Computed values

| Compound | Case | Theory | Remark | Mean bond length of F bound to 1 cation (at the face with the higher vacuum level) [Å] | Mean Bader charge of F bound to 1 cation (at the face with the higher vacuum level) [e] | Mean cation–F bond length for 2-coordinate F on the higher-vacuum-level side [Å] | Mean net atomic charge from Bader analysis for fluorine bonded to 2 cations at the surface with the higher vacuum energy level [e] | Mean cation–F bond length for 3-coordinate F on the higher-vacuum-level side [Å] | Mean net atomic charge from Bader analysis for fluorine bonded to 3 cations at the surface with the higher vacuum energy level [e] |
|---|---|---|---|---|---|---|---|---|---|
| substrate-free Hf0.5Zr0.5O2 film 3 cation layers thick, cut parallel to the (-111) plane of the monoclinic P21/c crystal | Hf/Zr/Hf/Zr plane sequence, 4 O replaced per side per 44 Å² cell, with 2 F for every O removed | r2SCAN+rVV10 | not checked against measurements | 1.89 | -0.65 | 2.14 | -0.74 | 2.27 | -0.77 |